Calculations on Σ5 (310)[001] symmetric tilt grain-boundary diffusion of interstitial F in CsCl-type IrAl with r2SCAN (remark: not checked against measurements) yield an E$_{segr}$ vs the same defect in bulk IrAl (<0 = bound) of -3.84 eV.